Simulation summary

Q: What does r2SCAN meta-GGA give for GdBi₂AuO₆ (space group P2/m, no. 10)?
A: The closest Au–O contact distance is 2.00 Å, the closest Bi–O contact distance is 2.22 Å and the closest Gd–O contact distance is 2.42 Å.

Q: What does r2SCAN meta-GGA give for Mg₈Ga₂Si (space group C2/m, no. 12)?
A: The g(EF) is 0.27 per eV per atom.

Q: What does r²SCAN+U give for Fe₁₃O₁₄ (space group R3̄, no. 148)?
A: The g(EF) is 0.46 per eV per atom.

Task: estimate the r2SCAN meta-GGA result for Ti5Ge3C (space group P63/mcm).
Answer: average Bader volume of Ti 10.3 Å3, average Bader volume of Ge 22.0 Å3 and average Bader volume of C 12.2 Å3